How well do first-principles methods describe WCl4 (C2/m)?

Cohesive energy. Calculations give 3.84 eV/atom with r²SCAN+rVV10, 3.68 eV/atom with r²SCAN and 3.55 eV/atom with RPA, on the r²SCAN+rVV10 structure. In the lab it is 3.76 eV per atom (heats of formation).

Formation energy. Calculations give -1.105 eV/atom with r²SCAN+rVV10, corrected for spin-orbit coupling, -1.13 eV/atom with PBE+U, -0.892 eV/atom with GGA-PBE, -0.902 eV/atom with PBE0, -1.024 eV/atom with rev-vdW-DF2, -0.977 eV/atom with r²SCAN+U+rVV10, -0.902 eV/atom with HSE06, -0.932 eV/atom with revPBE+D3, -1.048 eV/atom with rVV10, -0.942 eV/atom with HSEsol, -0.828 eV/atom with revTPSS, -1.049 eV/atom with r²SCAN, -1.062 eV/atom with optB86b-vdW and -1.093 eV/atom with r²SCAN+D3. Experiment gives -448 kJ/mol, or -0.929 eV/atom (formation enthalpy, 298 K) and -443.1 kJ/mol, or -0.9185 eV/atom (formation enthalpy, 298 K).

Density. Calculations give 4.687 g/cm³ with r²SCAN+D3(BJ), 4.3 g/cm³ with HSEsol, 4.36 g/cm³ with r²SCAN, 4.71 g/cm³ with r²SCAN+rVV10 and 4.68 g/cm³ with rev-vdW-DF2. Experiment gives 4.624 g/cm³ (298 K) and 4.62 g/cm³ (288 to 298 K).